First-principles data

Formula	Space group	System	Functional	Remark	Result
magnesium tantalum oxide (MgTa2O6)	Pbcn	V_O center, Wyckoff 8d, x = 0.08, y = 0.12, z = 0.59	r²SCAN with HSE06 band edges	-	emission bandwidth at 300 K for hole capture by a center of charge +1 0.70 eV
4H-SiC	-	Fe_C center, position 2a, x/a = 0, y/b = 0, z/c = 0.19	HSE06	further charges may be stable	emission bandwidth at 300 K for hole capture by a center of charge 0 0.47 eV
potassium erbium oxide (KErO2)	R-3m	V_O center	r²SCAN with HSE06 band edges	further charges may be stable	emission FWHM at 300 K for electron capture in charge state +2 0.57 eV
luzonite-type InGa3P4	P-43m	Ga vacancy	r²SCAN with HSE06 band edges	further charges may be stable	emission bandwidth at 300 K for hole capture by a center of charge 0 0.34 eV
CdPtGeO5	C2/c	Co on Pt's site	r²SCAN with HSE06 band edges	-	emission FWHM at 300 K for electron capture in charge state 0 0.50 eV
rubidium terbium scandium telluride (Rb2TbScTe4)	P2/m	Zr_Sc center	r²SCAN+rVV10 with HSE06 band edges	-	emission bandwidth at 300 K for hole capture by a center of charge 0 0.27 eV
HfBaSi3O9	P-6c2	Al_Si center	r²SCAN with HSE06 band edges	further charges may be stable	emission FWHM at 300 K for electron capture in charge state 0 0.78 eV
Al7BN8	Cm	Al_i center	r²SCAN with HSE06 band edges	-	emission FWHM at 300 K for electron capture in charge state +3 0.78 eV